At the r²SCAN level, SnGaPdLa (R3m) shows a basal-plane resistivity scaling figure of merit (ρ_0λ) of 14.77 10⁻¹⁶ Ω m² and a bulk resistivity × MFP, c direction of 24.75 10⁻¹⁶ Ω m².
At the optB88-vdW level, TiHfNS (R3m) shows a basal-plane resistivity scaling figure of merit (ρ_0λ) of 10.18 10⁻¹⁶ Ω m² and a bulk resistivity × MFP, c direction of 8.553 10⁻¹⁶ Ω m².
At the GGA-PBEsol level, AgZrMg (P63/mmc) shows a basal-plane resistivity scaling figure of merit (ρ_0λ) of 29.13 10⁻¹⁶ Ω m², a bulk resistivity × MFP, c direction of 8.392 10⁻¹⁶ Ω m², a ν_H of 0.291, a longitudinal sound velocity v_l (polycrystalline) of 4.704 km s⁻¹, a shear sound speed (polycrystalline) of 2.556 km s⁻¹ and a Θ_D (elastic) of 317.4 K.
According to GGA-PBEsol, Zn2Ag3La (P6/mmm) has a basal-plane resistivity scaling figure of merit (ρ_0λ) of 18.18 10⁻¹⁶ Ω m², a bulk resistivity × MFP, c direction of 8.306 10⁻¹⁶ Ω m², a ν_H of 0.316, a longitudinal sound velocity v_l (polycrystalline) of 4.071 km s⁻¹, a shear sound speed (polycrystalline) of 2.110 km s⁻¹ and a Θ_D (elastic) of 262.0 K.
At the LDA level, CaAgZn2 (R3m) shows a basal-plane resistivity scaling figure of merit (ρ_0λ) of 9.153 10⁻¹⁶ Ω m² and a bulk resistivity × MFP, c direction of 13.10 10⁻¹⁶ Ω m².
According to GGA-PBEsol, Ag2Ti2C (R-3m) has a basal-plane resistivity scaling figure of merit (ρ_0λ) of 23.97 10⁻¹⁶ Ω m², a bulk resistivity × MFP, c direction of 22.16 10⁻¹⁶ Ω m², a ν_H of 0.295, a longitudinal sound velocity v_l (polycrystalline) of 5.379 km s⁻¹, a shear sound speed (polycrystalline) of 2.900 km s⁻¹ and a Θ_D (elastic) of 396.2 K.
At the r²SCAN level, δ-SnAu (P63/mmc) shows a basal-plane resistivity scaling figure of merit (ρ_0λ) of 10.46 10⁻¹⁶ Ω m² and a bulk resistivity × MFP, c direction of 12.05 10⁻¹⁶ Ω m².
At the GGA-PBEsol level, ZrHfAg (P4/nmm) shows a basal-plane resistivity scaling figure of merit (ρ_0λ) of 9.835 10⁻¹⁶ Ω m², a bulk resistivity × MFP, c direction of 21.16 10⁻¹⁶ Ω m², a ν_H of 0.323, a longitudinal sound velocity v_l (polycrystalline) of 4.018 km s⁻¹, a shear sound speed (polycrystalline) of 2.055 km s⁻¹ and a Θ_D (elastic) of 252.2 K.
At the GGA-PBEsol level, Zn3Au2La (P6/mmm) shows a basal-plane resistivity scaling figure of merit (ρ_0λ) of 12.96 10⁻¹⁶ Ω m², a bulk resistivity × MFP, c direction of 10.77 10⁻¹⁶ Ω m², a ν_H of 0.326, a longitudinal sound velocity v_l (polycrystalline) of 3.833 km s⁻¹, a shear sound speed (polycrystalline) of 1.946 km s⁻¹ and a Θ_D (elastic) of 244.8 K.
According to GGA-PBEsol, GaZr3Hf2 (P4/mmm) has a basal-plane resistivity scaling figure of merit (ρ_0λ) of 8.467 10⁻¹⁶ Ω m², a bulk resistivity × MFP, c direction of 18.95 10⁻¹⁶ Ω m², a ν_H of 0.329, a longitudinal sound velocity v_l (polycrystalline) of 4.162 km s⁻¹, a shear sound speed (polycrystalline) of 2.102 km s⁻¹ and a Θ_D (elastic) of 255.2 K.
At the GGA-PBEsol level, AlInHf2C (P4/mmm) shows a basal-plane resistivity scaling figure of merit (ρ_0λ) of 12.61 10⁻¹⁶ Ω m², a bulk resistivity × MFP, c direction of 10.07 10⁻¹⁶ Ω m², a ν_H of 0.370, a longitudinal sound velocity v_l (polycrystalline) of 4.407 km s⁻¹, a shear sound speed (polycrystalline) of 2.000 km s⁻¹ and a Θ_D (elastic) of 263.3 K.
At the GGA-PBEsol level, ZrCuSe2 (P-3m1) (in the LiZrSe2 lattice) shows a basal-plane resistivity scaling figure of merit (ρ_0λ) of 12.20 10⁻¹⁶ Ω m² and a bulk resistivity × MFP, c direction of 57.02 10⁻¹⁶ Ω m².
At the GGA-PBEsol level, MoGeSi (P4/mmm) shows a basal-plane resistivity scaling figure of merit (ρ_0λ) of 56.25 10⁻¹⁶ Ω m², a bulk resistivity × MFP, c direction of 34.36 10⁻¹⁶ Ω m², a ν_H of 0.173, a longitudinal sound velocity v_l (polycrystalline) of 7.367 km s⁻¹, a shear sound speed (polycrystalline) of 4.631 km s⁻¹ and a Θ_D (elastic) of 629.2 K.
At the r²SCAN level, ZnY3 (P4/mmm) shows a basal-plane resistivity scaling figure of merit (ρ_0λ) of 18.38 10⁻¹⁶ Ω m² and a bulk resistivity × MFP, c direction of 25.07 10⁻¹⁶ Ω m².
According to r²SCAN, CuNi2Ta (P4/mmm) has a basal-plane resistivity scaling figure of merit (ρ_0λ) of 8.446 10⁻¹⁶ Ω m² and a bulk resistivity × MFP, c direction of 10.51 10⁻¹⁶ Ω m².
According to GGA-PBEsol, Pt2RhSc (P4/mmm) (in the ScRhAu2 lattice) has a basal-plane resistivity scaling figure of merit (ρ_0λ) of 8.027 10⁻¹⁶ Ω m² and a bulk resistivity × MFP, c direction of 7.710 10⁻¹⁶ Ω m².